With HSE, we obtain for ZnSn3O7 (zinc tin oxide) (P2/m) a calculated min. direct gap of 2.56 eV, a calculated SOC-corrected band gap of 2.57 eV, a density of 6.39 g/cm3 and a signed distance to the hull of all other phases (positive above) of 37 meV per atom. With r²SCAN, we obtain for Ca2BeAl2Si3 (calcium beryllium aluminum silicide) (P3m1) a modulus of rigidity (G) of 48 GPa and a modulus of elasticity in tension of 116 GPa. Calculations on a (001)-oriented surface of CaMnSi (calcium manganese silicide) (P4/nmm) with r²SCAN yield a r²SCAN adsorption energy E_ads of molecularly adsorbed NH3 of -0.70 eV. With r2SCAN+U, we obtain for MnVO2 (R-3m) a formation enthalpy of -2.05 eV per atom. Calculations on Mg6AlO8 (magnesium aluminum oxide) (Fm-3m) with r²SCAN yield a formation enthalpy of -2.83 eV per atom. With r2SCAN+rVV10, we obtain for a (11-2)-oriented surface of CuNi3Te4 (copper nickel telluride) (C2/m) (no spin) a WF of 4.73 eV. With r2SCAN+rVV10, we obtain for La2Zn3Cl12 (C2/c) an incompressibility of 34 GPa. With r²SCAN, we obtain for YAlS3 (yttrium aluminum sulfide) (Pnma) a density of 3.67 g/cm3, a signed distance to the hull of all other phases (positive above) of 47 meV per atom and a cohesive energy of 5.10 eV per atom.